Computed values

With SevenNet-l3i5 (machine-learned potential), we obtain for GaZnPO in Pca2₁ a formation energy of -0.78 eV/atom.
Calculations on Cu₂AuZr in Pmm2 with PBEsol yield a Poisson's ratio (Hill average) of 0.376, a longitudinal speed of sound in a polycrystal of 4.241 km/s, a transverse speed of sound in a polycrystal of 1.889 km/s and an elastic Debye temperature of 255.6 K.
With HSE06, we obtain for barium hexafluorotitanate in R-3m a theoretical band gap of 6.69 eV.
Calculations on YInCO in R-3m with MACE-MPA-0 (machine-learned potential) yield a lowest optical phonon at the zone centre (negative if imaginary) of 51.87 cm⁻¹.
With PBEsol, we obtain for MoNbB₂ in Amm2 a bulk modulus of 302 GPa.
Calculations on ZnMgO₂ in P-3m1 with rigid-ion Morse (force field) yield a volume of 9.3 Å³/atom.
With r2SCAN+SOC, we obtain for Ge3Si2C3 in Fmm2 a theoretical smallest direct gap of 0.694 eV.
With LDA, we obtain for ZnSbP in I212121 a density of states within about 0.2 eV of the Fermi level of 0.016 states/eV per atom.
With HSE03, we obtain for V3Al in P4/mmm a volume of 13.6 Å³/atom.
Calculations on GaAlFe₆Si₄ in I4/mmm with mBEEF yield a volume of 10.4 Å³/atom.
Calculations on FePdOTe in P4/nmm (under 3 GPa) with mBEEF (remark: doubtful: it relaxed to a cell whose proportions differ from the given one's by over 8%) yield a density of states within about 0.2 eV of the Fermi level of 0.429 states/eV per atom, a spin polarisation near the Fermi level of -34.81 % and a largest spin moment on one atom of 3.825 μB.
Calculations on SnCuNi₂ in I4/mmm with r2SCAN yield a density of states within about 0.2 eV of the Fermi level of 0.567 states/eV per atom, a mean Fermi velocity of 5.281 10⁵ m/s, a Drude plasma energy (mean over directions) of 6.503 eV, a Drude plasma energy (in the basal plane) of 5.783 eV, a Drude plasma energy (along c) of 7.744 eV and a resistivity times mean free path, ρλ (mean over directions) of 7.478 10⁻¹⁶ Ω m².
Calculations on Ga₃AlPBi₃ in Pmm2 with r2SCAN yield a density of 6.481 g/cm³, a mean distance to the nearest neighbour of 2.564 Å, a lattice constant a of 4.310 Å, a lattice constant b of 8.680 Å, a lattice constant c of 6.123 Å and a mean distance from Bi to its 4 nearest neighbours of 2.727 Å.
With HSE06, we obtain for MgRb₂SiTe₄ in I-42m a density of 4.254 g/cm³, a mean distance to the nearest neighbour of 2.838 Å, a lattice constant a of 8.922 Å, a lattice constant c of 7.197 Å and a mean distance from the Te site to its first shell of neighbours of 2.534 Å.
Calculations on Bi₂Fe in I4/mcm with r2SCAN yield a lowest optical phonon at the zone centre (negative if imaginary) of 54.30 cm⁻¹.
With r2SCAN, we obtain for Ba2AgAuSb2 in Pc (-0.5% uniaxial strain along [100]) a lattice constant a of 6.726 Å, a lattice constant b of 6.776 Å, a lattice constant c of 8.979 Å, a density of 7.203 g/cm³, a mean distance to the nearest neighbour of 3.044 Å and a shortest distance from Sb to its first shell of neighbours of 2.754 Å.